Calculated properties

Compound & Symmetry & Case & expt. & Method & Remark & Enthalpy of formation [eV/atom] \\
\hline
Ge4P7N & R3 & - & - & WC & doubtful: it includes the strain energy of another functional's geometry & 0.11 \\
Ag6SiSO8 & I41/amd & - & - & MACE-MPA-0 (machine-learned potential) & - & -1.08 \\
YIr2P2 & P4/nmm & - & - & HSE06 & doubtful: it includes the strain energy of another functional's geometry & -1.19 \\
CsFeI2Br & C2/m & - & - & SCAN+rVV10 & doubtful: it includes the strain energy of another functional's geometry & -1.22 \\
Hf4ZrFe5 & P4/mmm & - & - & TM & doubtful: it includes the strain energy of another functional's geometry & -0.31 \\
Ti4CoAg & P4/mmm & - & - & r²SCAN & - & -0.17 \\
AgIn4Bi & Pm & - & - & OFR2 & - & 0.03 \\
Bi4Te3SeS2 & Cm & - & - & PET-MAD-S 1.6+D3(BJ) (machine-learned potential) & - & -0.41 \\
CaTlTeI & R3m & freestanding sheet, 1-layer slab & - & SCAN+rVV10 & - & -1.25 \\
HfTi2Mn8Zn & P3m1 & - & - & r²SCAN & doubtful: a missing or small moment may come from starting with too little spin, or none & 0.09 \\
YHf5N6 & C2/m & - & - & PBEsol & - & -1.88 \\
Pt3Zn2 & R-3m & - & - & LDA & doubtful: it includes the strain energy of another functional's geometry & -0.36 \\
copper germanium sulfide (Cu2GeS3) & Cmc21 & - & Cu2GeS3 (Cc): formation enthalpy -213.7 kJ/mol (298 K, EMF) & r²SCAN+rVV10 & - & -0.46 \\
ZnGa2SeTe3 & P1 & - & - & HSE06 & - & -0.56 \\
Co6PdPtNi & Cm & - & - & r²SCAN & doubtful: it includes the strain energy of another functional's geometry & -0.02 \\
HfTi3C2As2 & P3m1 & - & - & r²SCAN & - & -1.05 \\
ordered Ta0.5Nb1.5Au & Imma & - & - & PBEsol & - & -0.13 \\
Ba6Pt2Au & P-31m & - & - & BEEF-vdW & doubtful: it includes the strain energy of another functional's geometry & -0.66 \\
Hf4C2AsSe & P-6m2 & - & - & PBEsol & - & -1.15 \\
LuHOSe & P21/m & - & - & optPBE-vdW & doubtful: it includes the strain energy of another functional's geometry & -1.98 \\
Zn2CuAl2Te6 & P1 & - & - & PET-OMat-S (machine-learned potential) & - & -0.36 \\
In6Ga2TeSe7 & Cm & - & - & PET-OMat-S+D3(BJ) (machine-learned potential) & - & -0.47 \\
TaNbMo2Co10Al2 & Imm2 & - & - & r²SCAN & - & -0.01 \\
Ti3RePd10Cu2 & Pmmm & - & - & PBEsol & - & -0.31 \\